| crystal | case | method | mean bond length from Mn to F [Å] | mean bond length from Mn to water [Å] | number of hydrogen bonds donated to the outer waters | number of hydrogen bonds accepted from the outer waters |
|---|---|---|---|---|---|---|
| [MnF(H₂O)₅]⁺(aq) | octahedral coordination, spin sextet | B3LYP-D4/C-PCM with 12 explicit outer waters | 2.077 | 2.257 | 10 | 6 |